Computed values

At the HSE06 ΔSCF level, an O atom (bonded to 1 H at 0.97 Å, 1 Ga at 1.81 Å and 1 Zn at 2.05 Å; bonded to the added H; 5.9 Å into the amorphous InGaZnO4 from the interface) at an O vacancy with added 2 H (charge +4; 5.5 Å into the amorphous InGaZnO4 from the interface) in a stack of a-HfO2 on a-InGaZnO4 (remark: atoms' shifts narrowly missed their lab check; one small model of the interface; includes a wider rearrangement of the stack; atoms move off their sites; the passivant doesn't stay bonded at the defect) shows an O 1s CLS vs. mean BE inside defect-free a-InGaZnO4 of 1.96 eV.